rVV10 gives AsSe2 in R-3m, rhombohedral (remark: doubtful: it relaxed to a cell whose proportions differ from the given one's by over 8%) an electronic density of states near the Fermi level (within about 0.2 eV) of 0.740 states/eV per atom.
r²SCAN gives CuAl2-type dichromium boride ((001)-plane biaxial strain: -2%) an electronic density of states near the Fermi level (within about 0.2 eV) of 0.715 states/eV per atom, an E_strain of 14.08 meV per atom and a ⟨σ∥⟩ (tension positive) of -12.52 GPa.
r²SCAN gives WV in R-3m, rhombohedral an electronic density of states near the Fermi level (within about 0.2 eV) of 0.988 states/eV per atom, an average electron speed at the Fermi level of 5.040 10⁵ m/s and a relative energy vs. the Cmmm polymorph of 387.4 meV per atom.
SCAN predicts that Sb6TeSe3 in Pm has an electronic density of states near the Fermi level (within about 0.2 eV) of 0.422 states/eV per atom.
r²SCAN predicts that PtCoLaSi2 in P4/nmm, tetragonal (NM calculation) has an electronic density of states near the Fermi level (within about 0.2 eV) of 0.605 states/eV per atom and a ΔE vs. the FM-initialized calculation of 98.79 meV per Co atom.
HISS gives Ni6Mn in C2/m, monoclinic an electronic density of states near the Fermi level (within about 0.2 eV) of 0.234 states/eV per atom, a spin polarisation of the electronic states near the Fermi level of -24.14 % and a maximum spin magnetic moment on a single atom of 4.059 μ_B.
GGA-PBEsol predicts that CoRh2Se4 in C2/m (+5.4% shear strain between [001] and [010]) has an electronic density of states near the Fermi level (within about 0.2 eV) of 0.697 states/eV per atom, a spin polarisation of the electronic states near the Fermi level of -16.63 %, a maximum spin magnetic moment on a single atom of 0.546 μ_B, an E_strain of 6.912 meV per atom and a tangential stress of 2.382 GPa.
r2SCAN+rVV10 gives InWOBr4 in C2/m, monoclinic ((100)-plane biaxial strain: -3%) an electronic density of states near the Fermi level (within about 0.2 eV) of 0.785 states/eV per atom.
PBEsol+SOC gives B1 uranium antimonide an electronic density of states near the Fermi level (within about 0.2 eV) of 3.256 states/eV per atom, a maximum spin magnetic moment on a single atom of 1.941 μ_B and a maximum absolute m_orb over all atomic sites of 3.126 μ_B. In experiments on USb (Fm-3m), the ordered moment is 2.82 μB (for U, antiferromagnetic).
WC gives LiS8 in Cm, monoclinic an electronic density of states near the Fermi level (within about 0.2 eV) of 0.203 states/eV per atom.
HSE12 predicts that Al2NiMn in P4/mmm, tetragonal has an electronic density of states near the Fermi level (within about 0.2 eV) of 0.214 states/eV per atom, a spin polarisation of the electronic states near the Fermi level of -12.54 % and a maximum spin magnetic moment on a single atom of 4.207 μ_B.
r²SCAN predicts that AlRu2Lu3 in P4/mmm, tetragonal ((001)-plane biaxial strain: -2.4%) has an electronic density of states near the Fermi level (within about 0.2 eV) of 0.489 states/eV per atom, an E_strain of 13.82 meV per atom and a ⟨σ∥⟩ (tension positive) of -4.587 GPa.